Simulation summary

With r²SCAN, we obtain for tetragonal CaNi$_{2}$Si$_{2}$ (space group P4/nmm) a mass density of 4.75 g/cc, a signed distance to the hull of all other phases (positive above) of 20 meV per atom, an E$_{coh}$ per atom of 4.78 eV/atom and a density of states at the Fermi energy of 0.49 per eV per atom.
Calculations on K2NiF4-type Rb2MgF4 (space group I4/mmm) with GGA-PBE yield a mass density of 3.76 g/cc, a signed distance to the hull of all other phases (positive above) of -16 meV per atom and an E$_{coh}$ per atom of 4.18 eV/atom.
With r²SCAN, we obtain for tetragonal NaZn$_{2}$InTe$_{4}$ (space group I-42m) an average volume per atom of 33.0 Å³/atom.
Calculations on Be3CrN4 (space group Pmn21) with r²SCAN yield an enthalpy of formation of -0.85 eV/atom.
With r2SCAN+rVV10, we obtain for trigonal CsPaF$_{6}$ (space group P-31c) an average volume per atom of 21.6 Å³/atom.
Calculations on K2TlBi (space group Fm-3m) with HSE yield a calculated bandgap energy of 0.79 eV.
Calculations on orthorhombic Li$_{4}$HgAs$_{2}$ (space group Pmma) with r²SCAN yield a total magnetic moment per atom of 0.00 μB/atom.
Calculations on cubic potassium auride (KAu) (space group Fm-3m) with GGA-PBE yield a total magnetic moment per atom of 0.00 μB/atom.
Calculations on tetragonal calcium thiogallate (CaGa$_{2}$S$_{4}$) (space group I-4) with vdW-DF3-opt2 yield a mass density of 3.26 g/cc.
With the learned potential PET-MAD, at its own relaxed structure and not DFT's, we obtain for orthorhombic Ta$_{2}$Ge$_{2}$SiTe (space group Cmcm) a volume after relaxation with a machine learning potential of 18.80 Å³/atom, a MLIP formation energy (MLIP-relaxed structures) of -0.245 eV/atom and a MLIP energy above competing phases (MLIP-relaxed structures) of 161 meV per atom.
Calculations on tetragonal La$_{2}$Sb (space group I4/mmm) with GGA-PBE yield a total magnetic moment per atom of 0.00 μB/atom.
With r²SCAN, we obtain for triclinic Li$_{2}$MgBeH$_{6}$ (space group P-1) an average volume per atom of 8.9 Å³/atom.